VRuNiAu [Pmmm], in the unit cell of VRuPtAu / r2SCAN (remark: doubtful) / average nearest-neighbor distance 2.716 angstrom / Ni-site bond length averaged over the 12 nearest neighbours 2.765 angstrom
Mg3Nb2O8 [C2/m], -4.5% uniaxial strain along [001], other dimensions held / HSE06 / average nearest-neighbor distance 1.881 angstrom / minimum first-shell coordination distance d_min of Nb 1.820 angstrom / longest Nb–X distance (X = first-shell neighbor) 1.896 angstrom
Ti8NbVCo2 [I4/mmm], +3% equibiaxial strain in (001), other strain components zero / PBEsol / average nearest-neighbor distance 2.679 angstrom / minimum first-shell coordination distance d_min of Co 2.623 angstrom / longest Co–X distance (X = first-shell neighbor) 2.643 angstrom
VTi2SiC4 [P3m1], on the lattice of TaTi2SiC4 / r2SCAN / average nearest-neighbor distance 1.987 angstrom / V-site bond length averaged over the 4 nearest neighbours 1.992 angstrom